r²SCAN predicts that the (100) face of W2IrRh intermetallic (I4/mmm) (film thickness 7.7 Å) has a work function of 4.76 eV.